DFT results

formula  symmetry  theory  surface energy γ [J/m2]
(100) pyrite-type PdS2 surface  Pa-3  r2SCAN  0.2
(310) In11 N12 Y1 surface  Pmc21  r2SCAN+rVV10  1.7
(100) sulvanite Cu3VS4 surface  -  r2SCAN+rVV10  0.7
(210) Al2 Bi1 S4 surface  P4/nnc  r2SCAN+rVV10  0.5